First-principles data

## ordered GaAs₀.₈Sb₀.₂ (space group Cm)
r2SCAN results
remark: without LO-TO splitting
top zone-centre optical mode: 262 cm⁻¹

## GaAl₅P₅Sb (space group P3m1)
PBEsol results
remark: without LO-TO splitting
top zone-centre optical mode: 450 cm⁻¹

## Ti₂ZnPb (space group P4/mmm)
HSEsol results
remark: without LO-TO splitting
top zone-centre optical mode: 291 cm⁻¹

## TiMo₂Ga₉ (space group Fmmm)
HSE06 results
remark: without LO-TO splitting
top zone-centre optical mode: 290 cm⁻¹

## Mg₂CdZn₃Se₆ (space group P3m1), lattice parameters set to Mg₂CdZn₃S₆ values
PBEsol results
remark: without LO-TO splitting
top zone-centre optical mode: 393 cm⁻¹

## ordered Mg₀.₈Zn₀.₂O (space group Immm), -3% (010) biaxial strain
PBEsol results
remark: without LO-TO splitting
top zone-centre optical mode: 664 cm⁻¹

## MgYCuP₂ (space group P3m1)
r2SCAN results
remark: without LO-TO splitting
top zone-centre optical mode: 375 cm⁻¹

## BaRuP (space group P4/nmm)
r2SCAN results
remark: without LO-TO splitting
top zone-centre optical mode: 370 cm⁻¹